Simulation summary

| Compound | Space group | Functional | Lowest zone-center optical phonon frequency (negative if imaginary) [cm-1] |
|---|---|---|---|
| BaCaO2 | P4/mmm, #123 | r2SCAN | -207.3 |
| Ag3Ga2 | P-3m1, #164 | LDA | 64.12 |